crystal, space group, system, functional, remark, result
quartz (SiO₂), "P3₂21, trigonal", "Ge substitutional on Si paired with a B substitutional on Si, μ_tot(q = -2) = 1 μB, μ_tot(q = -3) = 0 μB, q = -2 in a metastable atomic configuration", HISS, it has rearranged away from the named sites; one charge is never the lowest (negative U); the pair isn't bound at some charges; an unsure charge correction; such values missed their lab check, 0 K emission peak width (FWHM) for capture of a CBM electron by the -2 charge state 0.71 eV; PL band width W(0 K) for hole capture by the -3 state 0.66 eV
OH-terminated amorphous InGaZnO₄ (6.9 OH nm⁻²), -, "band of the O-H stretch of weakly hydrogen-bonded OH bonded to Ga and W (one mode per cell) at the reacting site after the step O-WF5* + H2O → O-WF4(OH)* + HF (earlier: WF6 binds at O-H and loses F as HF), lateral cell size 1.2 nm²", GGA-PBEsol, "not checked against measurements; one small patch, and a learned potential made the glass; the product may have lower forms", infrared intensity per cell for polarization perpendicular to the surface 55 km/mol
amorphous In-Zn-O with In:Zn = 1:2, -, "In atom (bonded to 5 O and 1 H; to 6 O without the defect; 2.06 Å from the defect) at an O vacancy holding one H (charge -1; as H on metal; the missing O was bonded to 2 In and 2 Zn; nearest metals Zn at 1.9 Å, In at 2.1 Å, Zn at 2.4 Å, In at 2.5 Å and Zn at 2.9 Å)", r²SCAN, "not checked against measurements; a learned potential made the glass; it may ionize in a larger cell; metals trap two of the electrons, and in HSE06 such forms are almost never as stable as charge +1; includes a lasting rearrangement of the glass; without the cell's charged background, about 0.2 eV higher per unit of positive charge; with the core hole its sign may differ", "initial-state In 1s core-level binding energy shift relative to the In average in the defect-free film -0.02 eV; ΔE_B(In 1s, initial state) with respect to the same site in the defect-free cell 0.16 eV"
sapphire (Al₂O₃), -, "Pt at an interstitial site, charge -1, spin 1/2, about C1 symmetry, nucleus: Al with 5 O at 1.79 to 2.07 Å, 2.31 Å from the atom with the most spin", DD-PBE0 on HSE06 geometries, this charge is never the stable one, ²⁷Al C_Q -11.5 MHz; Voronoi atomic spin population ρ 0.051 electrons
the gas-phase dissociative ionization e⁻ + WOCl4(py) → WOCl4⁺ + pyridine + 2 e⁻, -, py: pyridine, r2SCAN-D4//ωB97X-D3(BJ), not checked against measurements, thermochemical threshold at 0 K 11.19 eV
hydrogen-terminated germanium (111) with one Ge-H bond per top-layer atom, -, "etch step (*Ge)GeH2(OH) → *GeH + GeH(OH)(g) (GeH(OH) leaving), periodic slab with a lateral area of 1.25 nm²", transition-state theory on RPBE//r2SCAN+rVV10, r2SCAN+rVV10 missed its lab check on barriers, common logarithm of the barrier-crossing rate coefficient in s⁻¹ at 25 °C -11.1; common logarithm of the barrier-crossing rate coefficient in s⁻¹ at 250 °C -0.2; common logarithm of the barrier-crossing rate coefficient in s⁻¹ at 600 °C 5.6
[VO(C₆H₅O₂)₂(H₂O)₂]⁺(aq), -, "distorted octahedral, singlet, ligand bound by 2 phenolic O and 1 phenolic OH, protonated at coordinated phenolic O and phenolic O; ligand, in any protonation state: catecholate", ωB97M-V/SMD//B3LYP-D4 with no outer waters, -, "E(HOMO) -8.577 eV; LUMO energy level (E_LUMO, potentially a diffuse state) -1.554 eV; solvation free energy (continuum model) -306.3 kJ/mol; dipole moment relative to the centre of mass 13.38 D"
AbA–BcB stacking of bilayer WSSe with its S-W-Se sheets in S-to-S contact, -, "P = 1 GPa along the layer normal, ABC notation starting at the bottom, uppercase for anion sites", DFT-LDA, not checked against measurements, valence band edge E_v relative to the vacuum above the top surface -4.625 eV; conduction band minimum relative to the top vacuum level -3.748 eV
Al(CH3CH(CH2)CH3)3 adsorbed on Al/Ni-terminated NiAl(110) precovered with 6.1 Cl per nm², -, simulation cell of 1.64 nm² in the surface plane, optB88-vdW//rev-vdW-DF2, "the same calculation in rev-vdW-DF2 missed its lab check on clean surfaces; the layer rearranges into a higher form than its reference, and a lower one may exist; an adsorbed state may be short-lived; it may split as it lands; the search may have missed a lower arrangement of the layer; it binds differently on the clean surface", change in adsorption energy relative to the clean surface (positive = weaker binding) 0.05 eV
cubic Al₂Au, "Fm-3m, cubic", Br hopping between interstitial positions, RPBE + harmonic transition-state theory on rescaled r2SCAN geometries and vibrations, "not checked against measurements; the lowest interstitial has a host atom off its site, which may take a high barrier to reach; in the undisturbed crystal it would dissolve less, bind to vacancies much more strongly and perhaps move faster; the barrier differs much at the rougher settings that chose the path; most of the impurity would be trapped at vacancies, so a measured diffusivity would be lower; reaching this path from the most stable site may cost more", log10 of the diffusion coefficient in m²/s at 100 °C -14.2; log10 of the diffusion coefficient in m²/s at 400 °C -11.1; log10 of the diffusion coefficient in m²/s at 800 °C -9.7; Arrhenius activation energy E_a of diffusion at 400 °C 0.51 eV; log10 of the diffusion pre-exponential factor D_0 (m²/s) at 400 °C -7.3
SiH3CH3 adsorbed on Ni/Si-terminated NiSi(111) precovered with 1.3 iPr-amd per nm², -, "1.54 nm² cell, iPr-amd: N,N'-diisopropylacetamidinate", r2SCAN+rVV10//rev-vdW-DF2, the same calculation in rev-vdW-DF2 missed its lab check on clean surfaces; an adsorbed state may be short-lived, adsorption energy E_ads (negative = bound) -0.44 eV
cubic Al₂Pt, "Fm-3m, cubic", "vacancy-mediated Co diffusion, occupying the Al lattice site, associated with a missing Al atom", optB86b-vdW on r2SCAN geometries, not checked against measurements; activation energies built on it missed their lab check, "energy barrier for migration parallel to [1-10] 1.28 eV; upper bound on the migration barrier for three-dimensional diffusion 1.28 eV; highest transition-state energy among the impurity hops, referenced to the ground-state impurity–vacancy complex 1.31 eV"